DFT results

crystal; symmetry; system; functional; result
AgCuNiSn; Ama2, orthorhombic; Pd dopant on a Cu site, 1 out of 8; r2SCAN; "a-axis lattice constant 4.353 Å; b 8.903 Å; c lattice constant 6.255 Å; mean dopant-site bond length (CN = 11) 2.778 Å; change in average atomic volume 0.641 %"
ordered Cd0.25Hg0.75S; Pmn21, orthorhombic; -; r2SCAN; "a-axis lattice constant 8.380 Å; b 7.259 Å; c lattice constant 6.838 Å"